Computed values

According to r2SCAN on r2SCAN+rVV10 geometries, reacted SiHCl3 (split into Cl3HOSi (with OH from the slab, with no bond to the surface) and H (on Si)) on Si0.5Ge0.5(100) surface with OH bound to the Si atom and H to the Ge atom of each dimer, on alternating sides of the row (adsorbed at an areal density of 0.82/nm²) (remark: one random arrangement of the alloy; other products may be lower) has a shift of the vacuum level by the adsorbate (relative to the adsorbate-free surface) of 0.34 eV.
At the r2SCAN+rVV10 level, 2H-MoTe2 (P63/mmc) with Re on 2% of the Mo sites (2.6×10²⁰ cm⁻³) (bulk layered crystal, periodic array of neutral dopants, at the undoped r2SCAN+rVV10 lattice, site symmetry mm2) (remark: not checked against measurements; another form is close in energy, and other methods may prefer it) shows a mean linear lattice strain if the cell were freed of 0.005 %, a lattice strain along c if the cell were freed of -0.038 %, a lattice strain perpendicular to c if the cell were freed of 0.027 %, a linear lattice strain per dopant density of 0.20 Å³ and a calculated change in the band gap from the dopants' lattice strain alone of -0.003 eV.
At the LAK ΔSCF on r2SCAN geometries level, a Ga atom (neighbours O at 1.92, 1.95, 2.06 and 2.09 Å; H at 1.54 Å; nearest metal Ga at 3.02 Å; 1.54 Å from the defect) at an O vacancy holding one H (charge -1; as H on metal; the missing O was bonded to 3 Ga; nearest metals Ga at 1.6 Å, Ga at 1.7 Å, Ga at 2.1 Å, Ga at 3.2 Å and Ga at 3.6 Å) in amorphous Ga-Zn-O with Ga:Zn = 5:1 (remark: not checked against measurements; a learned potential made the glass; metals trap two of the electrons; without the cell's charged background, about 0.2 eV higher per unit of positive charge) shows a core-level Ga 2p binding-energy shift (relative to its element's mean in the defect-free film) of -0.38 eV.
At the HSE06-D3(BJ) on r2SCAN+rVV10 geometries level, a bilayer of H-WSeTe (Se-W-Te from the bottom) in AbA AbA stacking (stacking sequence read from the bottom up, capital letters denote anions) (remark: not checked against measurements) shows an electrostatic potential step (vacuum above minus below) of 1464.8 mV.
According to HSE06-D3(BJ)//r2SCAN+rVV10, the reaction NH3(g) + C2H5* → NH2* + C2H6(g) (exchange with a surface group; the molecule's H atom bonds to the surface group's C atom, and the rest of the molecule stays on the surface) at a surface Al atom on AlN(11-20) slab, otherwise clean (a neighbouring N is H-terminated, 1.07 nm² supercell) (remark: its k-points omit Γ, so the gap may be too wide) has a calculated gap of the thin slab with its surface states (before the step) of 4.04 eV, a highest occupied level of the slab (before the step, relative to vacuum) of -6.12 eV, a lowest unoccupied level of the slab (before the step, relative to vacuum) of -2.08 eV, a calculated gap of the thin slab with its surface states (at the transition state) of 3.98 eV, a calculated gap of the thin slab with its surface states (after the step, with any gaseous product gone) of 4.21 eV and a highest occupied level of the slab (after the step, with any gaseous product gone, relative to vacuum) of -6.02 eV.
At the r2SCAN level, a freestanding 1.13-nm-thick (10-11)-oriented thin film of niobium disilicide (NbSi2) in P6222 (29-atomic-layer slab with two Si-terminated surfaces, each cleaved 0.67 Å above the underlying Si layer) (remark: not checked against measurements; partly reconstructed from the ideal cut) shows an excess energy over the bulk crystal (0 K, surplus atoms referred to diamond Si) of 0.333 eV/atom and an excess energy per nominal surface area (0 K, surplus atoms referred to diamond Si) of 2.07 J/m².
According to rev-vdW-DF2, an ordered monolayer of the phosphonic acid C2H7O3P (R-PO(OH)2 → RPO3H* + H*, R = ethyl, H* on a surface anion) on clean rutile SnO2(110) (surface density 4.66 molecules per nm², 2 in each cell) (remark: sensitive to the slab's thickness; not every molecule is bonded to the surface) has a mean number of bonds to the surface of 1 per molecule and a mean bond length from the molecule's O to the surface's Sn of 2.11 Å.
According to RPBE on r2SCAN geometries, one impact of a neutral 25 eV Cl atom on surface-fluorinated monoclinic HfO2(-111) (F areal density 18.3 nm⁻²) (0° incidence (along the normal), aimed 0.1 Å from the top Hf atom, passing an F 1.8 Å above the top at 0.54 Å and an Hf at the top at 0.10 Å, slab temperature 0 K) (remark: not checked against measurements; one trajectory, not a mean) has a lasting energy change (of the relaxed slab holding the Cl and whatever left it, at rest, over the untouched slab and the free projectile) of 2.92 eV.